Calculated properties

amorphous In-Ga-O with In:Ga = 1:5, O atom (bonded to 3 Ga at 1.83 to 1.94 Å), pristine structure from quench run 8 | HSE06 on r2SCAN geometries (remark: such values missed their lab check; a learned potential made the glass) | quadrupole coupling C_Q of ¹⁷O 4.54 MHz
ordered Hf0.5Zr0.5O2 (space group Pc), complex of an Al dopant on a Zr site and the H interstitial (Al_Zr–H_i), polar orthorhombic phase, Hf and Zr in alternate (001) planes, charge -1, spin 1/2, about C1 symmetry, nucleus: H with 1 O at 0.98 Å and 1 Hf at 2.40 Å, part of the defect, 2.73 Å from the atom with the most spin | HSE (remark: this charge is never the stable one) | isotropic ¹H hyperfine coupling a 17.7 MHz | axial ¹H hyperfine coupling b (A∥ = a + 2b) 2.06 MHz | net spin on the atom (in its Voronoi cell) 0.009 electrons | net s spin on the atom (in its PAW sphere) 0.004 electrons
amorphous In-Ga-Zn oxide (In:Ga:Zn = 2:3:1), Ga atom (bonded to 4 O; 3.70 Å from the defect) at interstitial H (charge +1; as a hydroxyl; nearest metals Ga at 2.5 Å, In at 2.7 Å, In at 2.9 Å, Zn at 3.1 Å and Ga at 3.1 Å) | r²SCAN (remark: such values missed their lab check; a learned potential made the glass) | quadrupole coupling C_Q of ⁷¹Ga -13.5 MHz | field-gradient asymmetry η 0.25
reaction Mo((CH3)3CN)2(N(CH3)2)2(g) + 2 SiH2I2(g) → MoSi2(s) + 2 CH3C(CH2)CH3(g) + 2 CH3NCH2(g) + 4 H2(g) + 2 I2(g) + N2(g) | optB88-vdW//rev-vdW-DF2 (remark: this method missed its lab check, putting depositions too far uphill) | electronic reaction energy 5.32 eV | reaction free energy with each gas at 1 bar (200 °C) -0.62 eV | reaction free energy with each gas at 1 bar (300 °C) -1.68 eV | reaction free energy with each gas at 1 bar (400 °C) -2.74 eV
wurtzite AlN (space group P63mc), Os on Al's site, charge 0, spin 1/2, about Cs symmetry, nucleus: N with 3 Al at 1.86 to 1.88 Å and 1 Os at 2.00 Å, 2.0 Å from the atom with the most spin | DD-PBE0 on HSE06 geometries | isotropic ¹⁴N hyperfine coupling a 2.89 MHz | axial ¹⁴N hyperfine coupling b (A∥ = a + 2b) 3.06 MHz | quadrupole coupling eQVzz/h of ¹⁴N -1.22 MHz | net spin on the atom (in its Voronoi cell) 0.048 electrons
gaseous PdF(hfac)⁻, doublet, anion of: fluoro(hexafluoroacetylacetonato)palladium | ωB97X-D3(BJ) | Hirshfeld charge on the Pd atom 0.40 e | Hirshfeld charge on the lone F on the central Pd -0.60 e | Hirshfeld charge on the hexafluoroacetylacetonato ligand -0.80 e | Hirshfeld spin population on the Pd atom 0.88 | Hirshfeld spin population on the lone F on the central Pd 0.05 | Hirshfeld spin population on the hexafluoroacetylacetonato ligand 0.07
gaseous Ir(N2), name: (dinitrogen)iridium | binary-encounter-Bethe (BEB) theory on G0W0 levels//ωB97X-D3(BJ) (remark: not checked against measurements) | electron-impact ionization rate coefficient (Maxwellian electrons, kT = 2 eV) 9.4e-16 m³/s | electron-impact ionization rate coefficient (Maxwellian electrons, kT = 3 eV) 5.3e-15 m³/s | electron-impact ionization rate coefficient (Maxwellian electrons, kT = 5 eV) 2.5e-14 m³/s | electron-impact ionization rate coefficient (Maxwellian electrons, kT = 10 eV) 9.9e-14 m³/s
ordered AlSb0.75As0.25 (space group P-43m), Ru interstitial (Ru_i), alloy with an ordered atomic arrangement | r2SCAN+rVV10 with HSE06 band edges (remark: a lower state may be missing; spin-orbit coupling matters here, and is left out; less sure for a partly filled d or f shell) | transition level above valence band (+2/+1) 0.44 eV | transition level below conduction band (+2/+1) 0.98 eV | transition level above valence band (+1/0) 0.74 eV | transition level below conduction band (+1/0) 0.69 eV